Calculated properties

| compound | system | theory | remark | E$_{TS}$ relative to the gas-phase reactant [eV] |
|---|---|---|---|---|
| Al(CH$_3$)$_3$* decomposition into Al(CH$_3$)$_2$* and CH$_3$* on the Ru(0001) surface carrying 2.5 acac groups per nm² | 1.59 nm² cell, acac: acetylacetonate | rev-vdW-DF2 | this method missed its lab check on clean surfaces' barriers; the barrier may be too low, as DFT didn't follow the whole path; any barrier to entering the layer is left out; the saddle is mainly another motion than the bond's breaking | -0.74 |
| reaction Ir(hfac)(CO)2* → Ir(CO)2* + hfac* on Ir(111) precovered with 4.3 C2H5 per nm² | 1.61 nm² cell, hfac: hexafluoroacetylacetonate | rev-vdW-DF2 | this method missed its lab check on clean surfaces' barriers; the barrier may be too high, as the path starts above the reactants' lowest state; any barrier to entering the layer is left out | 0.28 |
| the reaction MoCp(CO)2(NO)* → Mo(CO)2(NO)* + (Cp)* on Mo(321) precovered with 10.8 H per nm² | 1.67 nm² cell | optB88-vdW//rev-vdW-DF2 | the same calculation in rev-vdW-DF2 missed its lab check on clean surfaces' barriers; the barrier may be far too high, as the path may not begin at the reactant's lowest pose; only an estimate, as no saddle converged | -1.62 |
| splitting of adsorbed Rh(acac)(CO)$_2$ into Rh(CH$_3$C(O)CHC(CH$_2$)O)(CO)$_2$* and H* on Rh(211) with a preadsorbed B density of 11.2 per nm² | 1.78 nm² cell, acac: acetylacetonate | r²SCAN+rVV10//rev-vdW-DF2 | the same calculation in rev-vdW-DF2 missed its lab check on clean surfaces' barriers; the slab's lower magnetic state isn't used | -3.41 |